Compound & Space group & Case & Method & Remark & me* [m0] \\
\hline
Cs4TeSSe4 & Cm & - & r2SCAN & - & 0.57 \\
Ac2MgO4 & I4/mmm & - & HSE06 & - & 0.46 \\
Na2KCsSe2 & P2_1/m & - & PBEsol & - & 0.24 \\
strontium orthosilicate & I4/mmm & - & HSE06 & - & 0.53 \\
Sn3GeS4Se4 & Pm & - & r2SCAN+D3(BJ) & doubtful & 0.41 \\
ScAl2In3N6 & P31m & - & PBEsol & - & 0.19 \\
SbAsTe3 & Pnma & - & r2SCAN+D3(BJ) & - & 0.16 \\
silver antimony sulfide & Pnma & - & HSE06 & - & 0.37 \\
Ti2Ag3LiK4S8 & P1 & - & r2SCAN & doubtful & 4.67 \\
NiFr2H2F2 & Fmmm & - & r2SCAN & - & 1.12 \\
Cs4Te5Se & Cm & - & PBEsol & - & 0.37 \\
Sb2SSe2 & R3m & 2D form, 1L & r2SCAN+D3(BJ) & - & 0.14 \\
Rb2AuCl & R-3m & - & optB88-vdW & - & 0.43 \\
NiBe6O8 & Fm-3m & - & AK13 & - & 1.12 \\
Na3BaCa2Sb2Bi & Amm2 & - & LDA & - & 0.09 \\
HfCu2S3 & P2_1/m & - & vdW-DF3-opt1 & doubtful & 0.96 \\
Mg2RaS3 & Immm & - & r2SCAN & - & 0.44 \\
GaCsCl3 & P-1 & - & r2SCAN-L & - & 1.03 \\
HgRbF2Br & P2_1/m & - & PBEsol & - & 0.62 \\
Li6TaNbO8 & Pm & - & PBEsol & doubtful & 1.20 \\
PtBaTeO6 & P312 & - & PBEsol & - & 1.21 \\
BiSbSeTe2 & R3m & 2D form, 3-layer slab & PBEsol+D3(BJ) & - & 0.08 \\
Sn2CaO3 & Pnma & - & LDA & - & 0.65 \\
BiSr8Sb3O2 & Amm2 & - & MS-PBEl & - & 0.23 \\
ZnMg4S4Se & Cm & - & r2SCAN & - & 0.22 \\
GaAgMg2Se2S2 & Fmm2 & - & LDA & - & 0.17 \\
SnSSe & C2/c & 2D form, 2-layer slab & rVV10 & doubtful & 0.37 \\
LuKO2 & P6_3/mmc & - & HISS+SOC & - & 0.44 \\
Cd5Zn3SeTe7 & Pmm2 & - & PBEsol & - & 0.06 \\
Mn2SrBaF12 & R-3m & - & LDA & - & 4.26 \\
ZnMgSi2O6 & C2/c & - & HSE12 & - & 0.46 \\
CuAgBaSeS & C2/m & - & PBEsol & doubtful & 0.47 \\